Computed values

According to harmonic transition-state theory on r2SCAN+rVV10//rev-vdW-DF2, the elementary step Al(CH3CH(CH2)CH3)3* + ScI3* → Al(CH3CH(CH2)CH3)3I* + ScI2* on Al3Sc(111) with mixed Al/Sc termination (remark: the same calculation in rev-vdW-DF2 missed its lab check on barriers; an adsorbate has partly split; no saddle, and the path may rise further) has a log10(k_rev/s⁻¹) at 300 °C, per site at unit coverages of 13.1.
According to harmonic transition-state theory on optB88-vdW//rev-vdW-DF2, the surface step SiCl3OC(CH3)(CHC(CH3)(O))* → acac* + SiCl3* on the Ni/Si-terminated NiSi(111) surface (acac: acetylacetonate) (remark: the same calculation in rev-vdW-DF2 missed its lab check on barriers; only an estimate, as no saddle converged) has a log10(k_rev/s⁻¹) at 300 °C, per site at unit coverages of -4.3 and a log₁₀ of the surface reaction probability per collision from the gas phase at 300 °C of 0.0.